crystal	case	functional	remark	Gibbs energy of the fourth transition state relative to the separated reactants (Si-N breaks, 25 °C) [kJ/mol]	Gibbs energy of the product complex relative to the separated reactants (25 °C) [kJ/mol]
the aqueous cleavage of the Si-N bond of Si(OH)F2-NHSiH3 (a cluster model of silicon nitride) by F⁻ with NH4⁺	3 further explicit waters, etchant at 1 mol/L, its parts already together, associative path	r2SCAN-D4/SMD//B3LYP-D4	this method missed its lab check	11.1	-37.2